Simulation summary

Within PBEsol, K₃RhO₄ (space group I4/mmm) is found to have a formation energy of -1.12 eV/atom. Fe₆GaIn (space group P4/mmm) was studied in HSE06 (remark: doubtful: it relaxed to a cell whose proportions differ from the given one's by over 8%), where its formation energy equals -0.01 eV/atom. Within r2SCAN-L, Ru₃Ge₄ (space group R-3m) (remark: doubtful: it includes the strain energy of another functional's geometry) is found to have a formation energy of 0.00 eV/atom. Mg2InVO6 (space group R3) was studied in RPA@r2SCAN (remark: doubtful: it includes the strain energy of another functional's geometry), where its formation energy equals -2.46 eV/atom. KTlI2 (space group R-3m) was studied in N12, where its formation energy equals -1.02 eV/atom. Y₄P₃Bi (space group Pm-3m) was studied in SOGGA11, where its formation energy equals -1.65 eV/atom. Within PET-OMat-S (machine-learned potential), In₃Al₂P₃As₂ (space group Cm) is found to have a formation energy of -0.35 eV/atom. TaW₆ (space group C2/m) was studied in r²SCAN, where its formation energy equals -0.05 eV/atom.